Computed values

r2SCAN+D3(BJ) predicts that TiSOCl<sub>6</sub> [P-1] (at 3 GPa) has a maximum first-shell Ti–neighbour separation r<sub>max</sub> of 2.447 Å and a ΔV/V of -13.84 %.
r2SCAN gives Ti<sub>3</sub>MoSi<sub>4</sub> [Pmmm] (-3% biaxial strain in the (001) plane) a maximum first-shell Ti–neighbour separation r<sub>max</sub> of 2.872 Å and an out-of-plane strain normal to (001) of 3.305 %.
r2SCAN predicts that HfTiV<sub>2</sub>N<sub>4</sub> [Pmm2] (-1.6% uniaxial strain along [001]) has a maximum first-shell Ti–neighbour separation r<sub>max</sub> of 2.198 Å and an average Poisson strain of 0.402 %.
r2SCAN predicts that ZrW<sub>2</sub>TiC<sub>4</sub> [C2/m] (+0.8% biaxial strain in the (001) plane) has a maximum first-shell Ti–neighbour separation r<sub>max</sub> of 2.243 Å and an out-of-plane strain normal to (001) of -0.518 %.
r2SCAN gives Ti<sub>4</sub>Co<sub>2</sub>AgIn<sub>4</sub> [P2/m] (-1.2% biaxial strain in the (001) plane) a maximum first-shell Ti–neighbour separation r<sub>max</sub> of 2.507 Å and an out-of-plane strain normal to (001) of 0.959 %.
r2SCAN predicts that Ti<sub>5</sub>Cr [Cmmm] has a maximum first-shell Ti–neighbour separation r<sub>max</sub> of 3.388 Å.
r2SCAN predicts that TiNb6In [Amm2] (at 6 GPa) has a maximum first-shell Ti–neighbour separation r<sub>max</sub> of 3.407 Å and a ΔV/V of -3.546 %.
PBEsol predicts that tetragonal BaTiO<sub>3</sub> (+2.4% uniaxial strain along [110], other dimensions held) (remark: doubtful) has a maximum first-shell Ti–neighbour separation r<sub>max</sub> of 2.193 Å.